pyridine adsorbed on chlorinated rutile TiO2(110), with 2.6 terminal Cl and 2.6 bridging Cl per nm², molecular adsorbate, areal density 0.87 nm⁻² / r2SCAN+rVV10 / net Bader charge on the adsorbate: 0.13 e / vacuum level shift on adsorption: -1.00 eV
amorphous SiO2 with 4.1 OH per nm², H2 adsorbed on a full inhibitor layer of trimethoxy(phenyl)silane (bound by SiPh(OMe)3 + H* → SiC8H11O2* + CH4O; 2.1 per nm²), 1.45 nm² cell / optB88-vdW//r2SCAN+rVV10 (remark: r2SCAN+rVV10 missed its lab check on layers' densities and losses; one patch of a glass that a learned potential made; the slab has a lower form) / molecular adsorption energy (negative if bound): -0.06 eV